We ran PBEsol on the (100) surface of H2MnOCl2 (Pnma) (13.3 Å film) and found that its electron affinity is 3.66 eV. When Ba substituting for Cs in Cs2PdF4 (P4/mmm) (1 in 8) is calculated with revPBE0 (remark: doubtful), the calculated widest gap near the Fermi level is 2.873 eV.